First-principles data

formula & space group & case & theory & remark & result \\
\hline
KHg2 & Imma & (100)-oriented surface, 5.1-Å-thick slab & DFT (r2SCAN) & doubtful & work function 2.79 eV \\
MnRh & - & slab model of the (110) surface, ~8 Å thick, outermost Mn replaced by Ti & DFT-PBEsol & - & near-Fermi-level density of states (DOS, window half-width ≈ 0.2 eV) 0.738 states/eV per atom; degree of spin polarisation around E_F 24.55 %; max. atomic spin moment m_s 3.469 μ_B \\
strontium gallium tantalate (Sr2GaTaO6) & I4/m & (100)-oriented surface, 5.5-Å-thick slab & MACE-MPA-0+D3(BJ) (machine-learned potential) & - & specific surface energy 1.22 J/m2 \\
Sn2GeSeTe2 & P21/m & (010)-oriented surface, 4.3-Å-thick slab & DFT-PBE & - & theoretical smallest direct gap 0.917 eV \\
diniobium carbide (Nb2C) & P-3m1 & (10-10)-oriented surface, 10.8-Å-thick slab & DFT-PBE & - & specific surface energy 3.05 J/m2 \\
CoSbO4 & I-4m2 & (100)-oriented surface, 5.9-Å-thick slab & MACE-MPA-0 (machine-learned potential) & - & specific surface energy 0.70 J/m2 \\
Nb2CSb MAX phase & P63/mmc & (11-20)-oriented surface, 5.0-Å-thick slab & DFT (r2SCAN) & - & mean nearest-neighbour (NN) spacing 2.302 Å; z_max − z_min of the slab's atomic positions 4.138 Å; separation of the closest pair of atoms 2.089 Å \\
MoVS3Se & P3m1 & P_Se, sublattice concentration 1/4 & PBE+D3(BJ) & doubtful & net spin magnetic moment per cell 2.86 μ_B \\